Calculated properties

According to PBEsol ΔSCF on r²SCAN+rVV10 geometries, a surface N atom (bonded to 2 Si, and to Al of the adsorbate; 1.4 Å below the adsorbate-free surface's top heavy atom) beside the adsorbed product of the step N-H* + AlMe3 → N-AlMe2* + CH4 on Si₃N₄(0001) (β phase, NH₂: 6.0 nm⁻², NH: 6.0 nm⁻²) (adsorption density 0.67 nm⁻²) (remark: its lab check passed, but had no case like this; the product may have lower forms) has a BE(N 1s) relative to E_vac of the surface prior to adsorption (single-line experimental calibration) of 400.01 eV and a XPS chemical shift of N 1s from the substrate component of -0.54 eV.
At the RPBE//r²SCAN+rVV10 level, the etch step *ReCl2 + *Cl → ReCl3(g) (the Re is an adatom, and takes Cl from the terrace) on Re(0001) with a terrace Cl coverage of 5.7 nm⁻² (periodic surface cell, 1.05 nm² in area) (remark: not checked against measurements) shows a reaction energy excluding product desorption of 0.43 eV and a reaction energy to the adsorbed product in its lowest form found of 0.05 eV.